Crystal & Symmetry & System & Theory & Result \\
\hline
Co2GePd2Si3 & Pm & - & SevenNet-0 (machine-learned potential) & arithmetic mean of the Voigt and Reuss shear moduli 45.51 GPa; Young's modulus (Voigt–Reuss–Hill average) 125.3 GPa; highest phonon frequency at q = 0 for the cell used in the calculation 394.7 cm-1 \\
Bi2DyLuPt2 & P-4m2 & superlattice with a 1 + 1 repeat & SevenNet-l3i5 (machine-learned potential) & arithmetic mean of the Voigt and Reuss shear moduli 29.50 GPa; Young's modulus (Voigt–Reuss–Hill average) 79.65 GPa \\